Si(110) covered by a monolayer of hydrogen (one atom bound to each uppermost Si), MoOCl4 adsorbed, 1.25 nm² cell, gas at 10 Pa
functional: transition-state theory on r2SCAN+rVV10
remark: not checked against measurements; an electron probably moves on adsorption
log10(equilibrium coverage) of the molecularly adsorbed species at 250 °C, as a fraction of sites and with reactions neglected: -7.3

bare Ru(0001), reaction [C2H3O2]* + Ru(acac)2(CO)2 → [C2H3O2]Ru(acac)2(CO)* + CO (Ru(acac)2(CO)2 = bis(acetylacetonato)dicarbonylruthenium) at a full inhibitor layer of acetic acid (bound by AcOH → C2H3O2* + ½ H2; 7.6 per nm²), less one molecule per cell,, 1.57 nm² cell
functional: optB88-vdW//r2SCAN+rVV10
remark: not checked against measurements
adsorbed-product state energy with respect to the isolated reactants: 0.82 eV

bare Cu(111), reaction Ru(EtCp)2 → C14H17Ru* + H* (by C-H scission; Ru(EtCp)2 = bis(ethylcyclopentadienyl)ruthenium) at a full inhibitor layer of isopropanol (bound by iPrOH → C3H7O* + ½ H2; 3.4 per nm²), less one molecule per cell,, 1.48 nm² cell, gas at 10 Pa
functional: transition-state theory on optB88-vdW//r2SCAN+rVV10
remark: not checked against measurements; assumes that the H is carried off; the inhibitors move aside, over an unknown barrier; with estimated vibrations
log10 of the site-normalised net rate (s⁻¹) at 150 °C, parallel reactions not considered: -4.0
log10 of the site-normalised net rate (s⁻¹) at 250 °C, parallel reactions not considered: -3.4
log10 of the site-normalised net rate (s⁻¹) at 350 °C, parallel reactions not considered: -2.9

pristine Co(0001), reaction [C2H3O2]* + CoCp2 → C5H5* + [C2H3O2]Co(C5H5)* (CoCp2 = bis(cyclopentadienyl)cobalt) at a full inhibitor layer of acetic acid (bound by AcOH → C2H3O2* + ½ H2; 6.8 per nm²), less one molecule per cell,, 1.47 nm² cell
functional: optB88-vdW//r2SCAN+rVV10
remark: not checked against measurements
adsorbed-product state energy with respect to the isolated reactants: 0.24 eV

a-SiO<sub>2</sub> slab with 4.1 surface OH per nm², reaction [C6H5O3P]H* + MoO2Cl2 → [C6H5O3P]MoO2Cl* + HCl at a full inhibitor layer of phenylphosphonic acid (bound by PhPO3H2 + OH* → PC6H6O3* + H2O; 3.4 per nm²), less one molecule per cell,, 1.45 nm² cell
functional: rev-vdW-DF2//r2SCAN+rVV10
remark: not checked against measurements; one patch of a glass that a learned potential made; the slab has a lower form
saddle-point energy relative to the isolated reactants: -0.23 eV
barrier height measured from the adsorbed state: 0.94 eV

a-Ta<sub>2</sub>O<sub>5</sub>:OH (4.7 per nm²) with O-Ru(dmpd)* from the O-H* + Ru(dmpd)2 → O-Ru(dmpd)* + Hdmpd step, H2 adsorbed, 1.27 nm² cell, gas at 10 Pa
functional: transition-state theory on rev-vdW-DF2//r2SCAN+rVV10
remark: not checked against measurements; one patch of a glass that a learned potential made; the precursor's own reaction is doubtful; the reference surface relaxed to a lower form; the slab has a lower form
log10(equilibrium coverage) of the molecularly adsorbed species at 250 °C, as a fraction of sites and with reactions neglected: -8.0

pristine W(110), reaction Hf(NMe2)4 → C8H23HfN4* + H* (by C-H scission; Hf(NMe2)4 = tetrakis(dimethylamido)hafnium) at a full inhibitor layer of FC6H4NH2 (bound by FC6H4NH2 → C6H5NF* + ½ H2; 2.7 per nm²), 1.48 nm² cell, gas at 10 Pa
functional: transition-state theory on r2SCAN+rVV10
remark: not checked against measurements; other bonds change too; with estimated vibrations
log10 γ (γ = reaction probability per collision) at 250 °C: 0.0

clean (111) face of CoSi<sub>2</sub> exposing a Si-Co-Si triple layer, reaction Ru(tmm)(CO)3 → Ru(tmm)(CO)2* + CO* (Ru(tmm)(CO)3 = tricarbonyl(trimethylenemethane)ruthenium) at a full inhibitor layer of (dimethylamino)trimethylsilane (bound by SiMe3(NMe2) → SiC5H14N* + H*; 2.7 per nm²), 1.10 nm² cell, gas at 10 Pa
functional: transition-state theory on optB88-vdW//r2SCAN+rVV10
remark: not checked against measurements; a higher saddle may lie on the way; a spectator ligand has slipped on or left its metal; from a constrained structure, not a true saddle; the top may be a constrained point on the way into the layer; with estimated vibrations
activation energy for reaction out of the adsorbed state from the Arrhenius equation at 250 °C: 2.48 eV
lg(k/s⁻¹) for the reaction starting from the adsorbed state, 250 °C: -13.2
log k<sub>b</sub> (base 10, backward reaction, s⁻¹) at 250 °C: 12.2
base-10 logarithm of the per-site forward rate in s⁻¹ at 250 °C, assuming no reverse reaction: -21.3

(2×1) oxygen-covered Mo(110) surface (½ ML in threefold sites), MoO2Cl2 adsorbed, 1.12 nm² cell
functional: transition-state theory on optB88-vdW//r2SCAN+rVV10
remark: not checked against measurements; a bond of the adsorbed molecule is much longer than in the gas
activation energy for molecular desorption from the Arrhenius equation at 250 °C: 2.09 eV
log10 of the rate constant for non-dissociative desorption in s⁻¹ at 150 °C: -6.7
log10 of the rate constant for non-dissociative desorption in s⁻¹ at 250 °C: -1.9
log10 of the rate constant for non-dissociative desorption in s⁻¹ at 350 °C: 1.3
log10 of the rate constant for non-dissociative desorption in s⁻¹ at 450 °C: 3.6

amorphous Si<sub>3</sub>N<sub>4</sub> with 4.3×10¹⁴ cm⁻² NH<sub>2</sub> and 4.3×10¹⁴ cm⁻² NH, reaction N-H* + MoCp2H2 → N-MoH(C5H5)2* + H2 (MoCp2H2 = bis(cyclopentadienyl)dihydridomolybdenum) at a full inhibitor layer of acetic acid (bound by AcOH + NH2* → C2H3O2* + NH3; 4.3 per nm²), less one molecule per cell,, 1.16 nm² cell, gas at 10 Pa
functional: transition-state theory on rev-vdW-DF2//r2SCAN+rVV10
remark: not checked against measurements; a structure isn't fully relaxed; from a constrained structure, not a true saddle; its edge-sharing tetrahedra may be unusually reactive; one patch of a glass that a learned potential made; the slab has a lower form; with estimated vibrations
log10 of the site-normalised net rate (s⁻¹) at 150 °C, parallel reactions not considered: -31.9
log10 of the site-normalised net rate (s⁻¹) at 250 °C, parallel reactions not considered: -26.1
log10 of the site-normalised net rate (s⁻¹) at 350 °C, parallel reactions not considered: -22.2

bare TiN(100), reaction Ru(EtCp)2 → C14H17Ru* + H* (by C-H scission, on the surface's metal atoms; Ru(EtCp)2 = bis(ethylcyclopentadienyl)ruthenium) at a full inhibitor layer of phenylphosphonic acid (bound by PhPO3H2 → PC6H6O3* + ½ H2; 4.5 per nm²), 1.78 nm² cell, gas at 10 Pa
functional: transition-state theory on r2SCAN+rVV10
remark: not checked against measurements; from a constrained structure, not a true saddle; with estimated vibrations
log10 γ (γ = reaction probability per collision) at 250 °C: -32.3

amorphous HfO2 with 6.7 OH per nm², reaction Hf(NMe2)4 → HfC8H24N4(H)* (in which the surface's O-H bond parts, with what it took from the surface in brackets; Hf(NMe2)4 = tetrakis(dimethylamido)hafnium) at a full inhibitor layer of butyltrihydroxysilane (bound by Si(nBu)(OH)3 + OH* → SiC4H11O3* + H2O; 4.2 per nm²), 1.19 nm² cell, gas at 10 Pa
functional: transition-state theory on ωB97M-V//r2SCAN+rVV10
remark: not checked against measurements; from a constrained structure, not a true saddle; one patch of a glass that a learned potential made; the reference layer relaxed to a lower form; the top may be a constrained point on the way into the layer; with estimated vibrations
lg(k/s⁻¹) for the reaction starting from the adsorbed state, 250 °C: 1.5